Formula & Symmetry & System & Theory & Remark & Result \\
\hline
monoclinic HfO2(010) between Pt(111) electrodes & - & Pt atom (bonded to 12 Pt at 2.74 to 2.85 Å; 4.6 Å into the electrode from the electrode's outer plane) in a stack & PBEsol ΔSCF on r²SCAN geometries & atoms' shifts narrowly missed their lab check; one small model of the interface & relative Pt 4f binding energy (mean line inside the electrode set to zero) -0.01 eV; initial-state Pt 4f CLS (vs. electrode interior average) -0.01 eV; Pt 4f BE shift due to final-state effects, relative to the mean BE inside the electrode 0.00 eV \\
ordered Hf₀.₅Zr₀.₅O₂ & Pc, monoclinic & Pt atom occupying a Hf lattice site, polar orthorhombic phase, Hf and Zr in alternate (001) planes, charge 0, atom: Pt with 6 O at 2.00 to 2.11 Å, part of the defect & PBEsol ΔSCF on r²SCAN geometries & such values missed their lab check, which had only other elements & Pt 4f XPS chemical shift vs. Pt on the Hf site (q = -2) 2.15 eV \\